Simulation summary

A15 V3Ge (space group Pm-3n), +5.4% shear strain between [110] and [001] by r2SCAN+D3(BJ)-ATM -> N(E) within ~0.2 eV of EF 1.283 states/eV per atom, E_strain 5.990 meV per atom, shear stress component 3.224 GPa
Hf2TaS2Se4 (space group P3m1, #156), +1.6% uniaxial strain along [0001], other dimensions held by MS-PBEl -> N(E) within ~0.2 eV of EF 0.291 states/eV per atom